First-principles data

Q: What does rMS-RPBEl give for Al₃FeSi₂ [Pbcn]?
A: The density of states within about 0.4 eV of the Fermi level is 0.264 states/eV per atom.

Task: estimate the DFT-HSE06 result for Fe4Co7Pt3 [P4mm].
Answer: density of states within about 0.4 eV of the Fermi level 0.287 states/eV per atom, spin polarisation near the Fermi level -29.74 % and largest spin moment on one atom 3.322 μB

Task: estimate the DFT-r2SCAN result for Se replacing Bi in BiAgMg [P4/nmm] (1 of 8 replaced).
Answer: density of states within about 0.4 eV of the Fermi level 0.242 states/eV per atom

Q: What does r2SCAN+SOC give for Ga replacing Zn in ZnIr₄La₂Ge₃ [P4̄m2] (1 of 4 replaced)?
A: The density of states within about 0.4 eV of the Fermi level is 0.508 states/eV per atom.

Task: estimate the DFT-HSE06 result for LiNa₃Po₄Se₄S₄ [C222].
Answer: density of states within about 0.4 eV of the Fermi level 0.179 states/eV per atom

Q: What does HSE12 give for Li replacing Ti in C54 titanium disilicide [Fddd] (8.33% Li doping)?
A: The density of states within about 0.4 eV of the Fermi level is 0.268 states/eV per atom.

Task: estimate the DFT-r2SCAN result for Ta₂PbBaO₆ [Cmmm].
Answer: density of states within about 0.4 eV of the Fermi level 0.344 states/eV per atom

Q: What does r2SCAN+SOC give for Ir replacing Rh in Al₂NiRhLa [Cmme] (1 of 6 replaced)?
A: The density of states within about 0.4 eV of the Fermi level is 0.602 states/eV per atom.

Q: What does DFT-PBEsol give for a neutral In-on-Rh antisite in In₂Rh₃Y₃ [P6₃/mcm] (cell size N_atoms = 32)?
A: The density of states within about 0.4 eV of the Fermi level is 0.650 states/eV per atom.

Q: What does DFT-PBEsol give for Ir₆CrMn [P6̄m2]?
A: The density of states within about 0.4 eV of the Fermi level is 0.876 states/eV per atom, the spin polarisation near the Fermi level is 32.10 %, the shear modulus (Hill average) is 180.1 GPa, the Young's modulus (Hill average) is 458.9 GPa, the highest zone-centre vibration of the computed cell is 246.9 cm⁻¹ and the largest spin moment on one atom is 2.115 μB.

Q: What does LDA+U give for cupric oxide [I4/m]?
A: The density of states within about 0.4 eV of the Fermi level is 0.514 states/eV per atom.

Q: What does DFT-r2SCAN give for GaMg₂Y₃ [C2/m]?
A: The density of states within about 0.4 eV of the Fermi level is 0.772 states/eV per atom, the shear modulus (Hill average) is 33.04 GPa, the Young's modulus (Hill average) is 81.72 GPa, the Poisson's ratio (Hill average) is 0.237, the longitudinal speed of sound in a polycrystal is 4.800 km/s and the transverse speed of sound in a polycrystal is 2.819 km/s.

Q: What does DFT-r2SCAN give for W replacing Zr in Zn₃NiZr₂ [P6₃/mmc] (1 of 12 replaced)?
A: The density of states within about 0.4 eV of the Fermi level is 0.800 states/eV per atom.

Q: What does mBEEF give for a neutral Ir vacancy in Mg3IrCu2 [P-3m1] (48-atom cell)?
A: The density of states within about 0.4 eV of the Fermi level is 0.317 states/eV per atom.

Task: estimate the DFT-HSE06 result for Sb replacing Te (next to 1 Ag and 3 Ga) in silver gallium telluride [R3m] (1 of 14 replaced).
Answer: density of states within about 0.4 eV of the Fermi level 0.173 states/eV per atom

Q: What does DFT-HSE06 give for CoIr₃ [Pmmm]?
A: The density of states within about 0.4 eV of the Fermi level is 0.565 states/eV per atom, the spin polarisation near the Fermi level is 5.49 % and the largest spin moment on one atom is 2.256 μB.